{"formula": "bare (100) face of MgO", "case": "O atom (bonded to Mo, and to Mg of the surface; O-Mo 1.72 Å, O-surface Mg 2.13 Å) of intact adsorbed MoO2Cl2, coverage 0.71 per nm²", "xc": "HSE06 ΔSCF on r2SCAN+rVV10 geometries", "remark": "its lab check passed, but had no case like this; a bond of the surface opens; less sure, as electrons probably drifted into a level that the hole pulls down", "O 1s BE (vs. E_vac of the adsorbate-free surface, one-point calibration to experiment) [eV]": 535.37, "O 1s core-level shift with respect to the substrate line [eV]": 1.68}
{"formula": "Ti-doped Pbcn Hf0.5Zr0.5O2 (6.25 cat.% Ti)", "case": "stress-free, one quasi-random Hf15Zr15Ti2O64 cell", "xc": "r2SCAN+rVV10", "mean q_B(Ti) [e]": 2.38, "mean q_B(Hf) [e]": 2.74, "mean q_B(Zr) [e]": 2.70, "mean q_B(O) [e]": -1.35}